Computed values

Cs$_{2}$Sn$_{2}$Cl$_{5}$I (Amm2), +1% biaxial strain in the (001) plane / GGA-PBEsol / E$_{strained}$ − E$_{unstrained}$: 1.198 meV/atom / mean in-plane stress σ$_{∥}$ (positive = tensile): 0.523 GPa